Computed values

* Si-Si oxidation step for SiGe in aqueous H₂O₂ (cluster model: SiH₂(OH)-Si(SiH₃)₂GeH₃), multistep oxidation in 1 M etchant with 3 extra explicit solvent waters: ωB97M-V/SMD//B3LYP-D4 (remark: this method missed its lab check) Gibbs energy of activation at 25 °C taken as the largest increase from the reactants or any preceding minimum 85.6 kJ mol⁻¹, base-10 logarithm of the per-bond Eyring rate in s⁻¹ at 25 °C and an etchant concentration of 1 mol L⁻¹ -2.2, common logarithm of the per-bond second-order rate constant k_2 in L mol⁻¹ s⁻¹ (Eyring theory, 25 °C, infinite dilution) -2.2
* SrRuO₃/t-BaTiO₃ (P4mm)/SrRuO₃ (001) junction with SrO-terminated electrodes at zero bias (short circuit), 17 cation planes thick, ending in TiO2, cubic perovskite SrRuO3 strained to fit the film, abrupt single-domain model, with Zr in place of all the outermost cations at its top interface: RPBE on r2SCAN+rVV10 geometries (remark: not checked against measurements; a band edge is near the Fermi level in r2SCAN+rVV10, so carriers may spill into the film; such voltages were far off in lab checks, mostly with the wrong sign) built-in bias V_bi (TE minus BE electron barrier, D = 0) 0.03 V
* Hf vacancy in freestanding monolayer 1T-HfS₂: HSE06 hybrid DFT (remark: such values missed their lab check) charge-state transition level (0/2−) referenced to the VBM 1.65 eV, charge-state transition level (0/2−) under the CBM 0.54 eV, (0/-2) transition level referenced to vacuum -5.41 eV
* H-covered 4H-SiC(0001) with bilayer steps, reaction CH3(g) + H* → CH4(g) (abstraction by a radical) at a surface C atom at a step's edge, 2.62 nm² cell: transition-state theory on RPBE//r2SCAN+rVV10 (remark: r2SCAN+rVV10 missed its lab check on barriers) base-10 logarithm of the per-site rate (s⁻¹, per free site) of barrier crossing from the gas at 1 Torr and 1100 °C 1.6, base-10 logarithm of the per-site rate (s⁻¹, per free site) of barrier crossing from the gas at 1 Torr and 1350 °C 2.1, base-10 logarithm of the per-site rate (s⁻¹, per free site) of barrier crossing from the gas at 1 Torr and 1600 °C 2.4